| Compound | Space group | System | Theory | Remark | Result |
|---|---|---|---|---|---|
| monoclinic (P21/c) ZrO2 with Eu on 12.5% of the cation sites and compensating vacancies on 3.12% of the O sites | - | stress-free, one quasi-random Zr28Eu4O62 cell | r2SCAN+rVV10 | - | beta angle of the monoclinic unit cell 98.7 °; volume per cation site 35.93 Å^3 |
| amorphous In-Zn-O with In:Zn = 1:2 | - | nearest metal to an H on metal at interstitial H (charge -1) | r2SCAN ΔSCF | not checked against measurements; a learned potential made the glass; without the cell's charged background, about 0.2 eV higher per unit of positive charge; some sites may ionize in a larger cell; some sites aren't minima in HSE06; some sites include a lasting rearrangement of the glass; most sites probably have a lower form | Zn 2p XPS binding-energy shift from the element's average in the defect-free film (mean over 24 Zn-occupied sites) 0.05 eV; Zn 2p BE shift vs. the defect-free film's Zn mean (lowest of 24 Zn sites) -0.35 eV; highest zinc 2p binding-energy shift among the 24 sites occupied by zinc, with that element's mean in the defect-free film taken as zero 0.46 eV; mean Zn 2p binding-energy shift of the 15 sites coordinated by 3 O and 1 H, referenced to the mean for Zn in the defect-free film 0.10 eV; mean Zn 2p binding-energy shift of the 9 sites coordinated by 4 O and 1 H, referenced to the mean for Zn in the defect-free film -0.04 eV |
| wurtzite AlN | #186 | vanadium atom occupying an Al lattice site, charge 0, spin 1, about C3v symmetry, nucleus: Al with 4 N at 1.88 to 1.90 Å, 3.13 Å from the atom with the most spin, mean of 6 alike | PBEsol on HSE06 geometries | - | quadrupole coupling constant CQ(²⁷Al) 1.64 MHz; spin density integrated over the atom's Voronoi cell 0.007 electrons |
| Mg and Si co-doped wurtzite GaN (8.33% and 8.33% of cation sites, respectively) | - | (0001) epitaxial film, +2% biaxial strain, alloy modeled by one Ga40Mg4Si4N48 SQS, polarization reversal of 48 formula units along the lowest path found without constraints | HSE06 on r2SCAN+rVV10 geometries | not checked against measurements | polarisation switching barrier 91.1 meV per formula unit |
| bare (100)-oriented TiC surface | - | ordered monolayer of the phosphonic acid C8H19O3P (R-PO(OH)2 → RPO3H* + ½ H2, R = octyl), coverage 3.57 molecules nm⁻², 1 per surface cell | rev-vdW-DF2 | this kind of calculation missed its lab check | z_max(molecules) − z_max(uncoated surface), excluding H atoms 9.4 Å |
| reaction N2H4* → 2 NH2* on Ru(0001) precovered with 1.3 dmpd per nm² | - | 1.59 nm² cell, dmpd: 2,4-dimethylpentadienyl | rev-vdW-DF2 | this method missed its lab check on clean surfaces' barriers | forward activation barrier from the adsorbed reactant 0.27 eV; reverse barrier referenced to the products adsorbed separately 2.01 eV |
| the reaction Al(CH3CH(CH2)CH3)3(g) + 1/4 [CuCl]4(g) → Cu(s) + Al(CH3CH(CH2)CH3)2Cl(g) + CH3C(CH2)CH3(g) + 1/2 H2(g) | - | - | r2SCAN+rVV10//rev-vdW-DF2 | this method missed its lab check, putting depositions too far uphill | electronic energy change of the reaction, ΔE -0.68 eV; free energy change of the reaction at 200 °C, 1 bar of each gas -1.69 eV; free energy change of the reaction at 300 °C, 1 bar of each gas -1.88 eV; free energy change of the reaction at 400 °C, 1 bar of each gas -2.06 eV |
| a-In–Ga–Zn–O with cation ratio In:Ga:Zn = 3:2:1 | - | In atom (bonded to 5 O; to 6 O without the defect; 3.64 Å from the defect) at interstitial H (charge +1; as a hydroxyl; nearest metals Ga at 2.5 Å, In at 2.7 Å, Zn at 2.8 Å, Ga at 3.1 Å and In at 3.1 Å) | r²SCAN | such values missed their lab check, which had only other elements; a learned potential made the glass; includes a lasting rearrangement of the glass | nuclear quadrupole interaction constant C_Q(¹¹⁵In) -333 MHz; asymmetry parameter η of the electric field gradient tensor 0.33 |
| NbC | #225 | point defect N_i, in 1 bar NH3 + 1 bar H2, provided no compound precipitates | RPBE on rescaled r2SCAN geometries | not checked against measurements; the defect's cell may have distorted, which slightly raises its energy | log10 of the equilibrium concentration of dissolved N in atoms per host atom at 100 °C -59.4; log10 of the equilibrium concentration of dissolved N in atoms per host atom at 400 °C -31.8; log10 of the equilibrium concentration of dissolved N in atoms per host atom at 800 °C -18.8 |
| cubic diamond (C) | - | H_i-Si_C complex, total magnetic moment 1 μB for q = 0 and 0 μB for q = -1, metastable configuration at q = -1 | r²SCAN | the pair isn't bound at some charges; this method missed its lab check | (0/1−) charge transition level above the VBM 3.25 eV; (0/1−) charge transition level below the CBM 1.11 eV |
| C at N's lattice site in an m-HfO2(010) stack between TiN(001) electrodes, excess O 7.5 nm⁻² | - | outermost electrode layer at interface 1, site coordinated by 5 Ti, 9.4×10¹³ cm⁻² | LAK | one site in one model; only its sign was checked against measurements | electron barrier shift (positive for an increase in effective work function) 0.05 eV |
| aqueous cleavage of the Ge-O bond of GeF3-OSi(OH)3 (a cluster model of a silicate of Ge) by acid hydrolysis with H3O⁺ | - | with 3 extra explicit water molecules and 1 M etchant, via an associative route | LC-ωPBE-D3(BJ)/SMD//B3LYP-D4 | this method missed its lab check; in ωB97M-V/SMD it lies below a neighboring minimum, so is no barrier from that side | G(TS3, H transfer) − G(isolated reactants) at 25 °C -4.1 kJ mol⁻¹ |
| clean monoclinic HfO2(-111) slab | - | Ti atom (in I3Ti; bonded to 3 I, and to 2 O of the surface) of reacted TiI4 (split into I3Ti (on Hf and O) and I (on Hf)), adsorption density 0.76 nm⁻² | r2SCAN on r2SCAN+rVV10 geometries | other products may be lower | Bader atomic charge q(Ti) in the electronic ground state 1.96 e |
| gas-phase dissociative electron attachment e⁻ + Y(NMe2)2(OH) → Y(NMe2)2⁻ + OH | - | - | CCSD(T)//ωB97X-D3(BJ) | not checked against measurements | thermochemical threshold Eth(0 K) 4.50 eV |
| surface-hydroxylated α-Al2O3(0001) with bridge-bonded OH at an areal density of 15.3 nm⁻² | - | band of the bend of OH bonded to two Al (mixed with the bend of OH bonded to two Al and Ru; the lower in wavenumber of 2 such; one mode per cell) at the reacting site after the step O-H* + RuCp2 → O-Ru(C5H5)* + CpH, cell area 1.4 nm² | r2SCAN+rVV10 | not checked against measurements; the product may have lower forms; less sure, as it couples to atoms that were held | infrared intensity per cell for polarization perpendicular to the surface 2.1 km/mol |
| 2H-MoS2 (P63/mmc) with N on 2.08% of the S sites (7.7×10²⁰ cm⁻³) | - | bulk layered crystal, periodic array of neutral dopants, at the undoped r2SCAN+rVV10 lattice, no spin-orbit coupling | TASK on r2SCAN+rVV10 geometries | not checked against measurements | Fermi level position below the valence band maximum of the undoped host at the same hole concentration with a jellium background 0.399 eV |
| V2N | P-31m | Os on V's site | RPBE on r2SCAN geometries | not checked against measurements | solution energy of Os relative to bulk Os and bulk V 2.38 eV |
| InF3(01-12) slab | - | ligand transfer F* + SiCl4 → Cl* + SiFCl3, which hands Cl to a top In atom (originally bonded to 6 F; already with 2 Cl in place of as many F), 1.17 nm² surface cell | r2SCAN+rVV10 | the saddle covers only a later part of the step | ZPVE correction to the activation barrier from the adsorbed state -0.01 eV; ZPE(TS) − ZPE(separated reactants) 0.02 eV |
| cubic La2O3 | #206 | point defect Nb_La, 24d site, 6-fold O coordination, mean distance 2.45 Å | HSE | - | minimum Nb–O interatomic distance in charge state -1 1.97 Å; displacement of Nb from the lattice site in charge state -1 0.81 Å; minimum Nb–O interatomic distance in charge state -2 1.97 Å; displacement of Nb from the lattice site in charge state -2 0.80 Å |
| a-In–Ga–Zn–O with cation ratio In:Ga:Zn = 1:4:1 | - | Ga atom (bonded to 5 O; 3.36 Å from the defect) at interstitial H (charge +1; as a hydroxyl; nearest metals Zn at 2.5 Å, Ga at 2.6 Å, In at 2.6 Å, Ga at 2.8 Å and Ga at 2.8 Å) | r²SCAN | such values missed their lab check; a learned potential made the glass; includes a lasting rearrangement of the glass | ⁷¹Ga C_Q 5.5 MHz; asymmetry parameter η of the electric field gradient tensor 0.41 |
| Cu2O(111) (clean surface) | - | C atom (bonded to 3 H and C) of intact adsorbed EtOH, adsorption density 0.81 nm⁻² | r2SCAN ΔSCF on r2SCAN+rVV10 geometries | not checked against measurements; another termination may be more stable; the surface is metastable, as it has a lower form; includes a rearrangement of the slab | C 1s binding energy shift referenced to gas-phase ethanol (C bonded to 3 H and C) -0.38 eV; initial-state part of the C 1s shift (relative to C bonded to 3 H and C in gaseous EtOH) 1.28 eV; final-state (screening) part of the C 1s shift (relative to C bonded to 3 H and C in gaseous EtOH) -1.66 eV |
| amorphous In-Zn oxide (In:Zn = 2:1) | - | O atom (bonded to 1 In and 2 Zn; 3.46 Å from the defect) at an O vacancy holding one H (charge +1; as H on metal; the missing O was bonded to 3 In and 1 Zn; nearest metals In at 2.0 Å, Zn at 2.2 Å, In at 2.2 Å, In at 2.7 Å and Zn at 3.3 Å) | r²SCAN | such values missed their lab check; a learned potential made the glass | ¹⁷O NMR quadrupolar coupling parameter C_Q 2.35 MHz; asymmetry parameter η of the electric field gradient tensor 0.44 |
| dried amorphous SiO2, with strained, exposed Si and 1.4 free OH per nm² | - | reaction O-H* + Si2Cl6 → O-Si(SiCl3)Cl2* + HCl (first ligand exchange; SiCl3 = trichlorosilyl), 1.45 nm² supercell | RPBE//r2SCAN+rVV10 | r2SCAN+rVV10 missed its lab check on barriers; includes a rearrangement after desorption; may bind too strongly, as part of the slab is held; one patch of a glass that a learned potential made | effective barrier with desorption included (largest climb from any state to a later one along the reaction path) 1.58 eV |
| a-In–Ga–Zn–O with cation ratio In:Ga:Zn = 3:1:1 | - | In atom (bonded to 6 O at 2.09 to 2.27 Å), pristine, quenched model 5 | r²SCAN | such values missed their lab check, which had only other elements; a learned potential made the glass | nuclear quadrupole interaction constant C_Q(¹¹⁵In) -213 MHz; asymmetry parameter η of the electric field gradient tensor 0.35 |